Simulation summary

Task: estimate the r²SCAN result for ZrTiSb2 (R-3m).
Answer: V/N 23 Å³ per atom

Task: estimate the HSE06 result for PdCaSiN (P4/nmm, tetragonal).
Answer: V/N 16 Å³ per atom

Q: What does PET-OMAD-S+D3(BJ) (machine-learned potential) give for ordered Ge0.5Si0.5C (P-6m2, hexagonal) (1.5 GPa)?
A: The V/N is 13 Å³ per atom.

Task: estimate the r²SCAN result for RuNiGaMg (Pmmm).
Answer: V/N 13 Å³ per atom